DFT results

r2SCAN+U+rVV10 predicts that Al2CoCl8 (C2/c) has a single-crystal elastic constant C46 of -3.4 GPa.
r2SCAN+rVV10 gives C4H16In2N2S7Sb2 (C2/c) a single-crystal elastic constant C11 of 28.0 GPa, a single-crystal elastic constant C12 of 7.9 GPa, a single-crystal elastic constant C13 of 9.7 GPa, a single-crystal elastic constant C22 of 47.9 GPa, a single-crystal elastic constant C23 of 7.9 GPa and a single-crystal elastic constant C33 of 23.0 GPa.
r²SCAN gives ScMgRh2 (Fm-3m) a single-crystal elastic constant C11 of 228 GPa, a single-crystal elastic constant C12 of 96.8 GPa and a single-crystal elastic constant C44 of 65.5 GPa.
r²SCAN predicts that Nd4Na5Si4O16F (I-4) has a single-crystal elastic constant C11 of 149 GPa, a single-crystal elastic constant C12 of 83.1 GPa, a single-crystal elastic constant C13 of 71.0 GPa, a single-crystal elastic constant C33 of 165 GPa, a single-crystal elastic constant C44 of 50.1 GPa and a single-crystal elastic constant C66 of 36.8 GPa.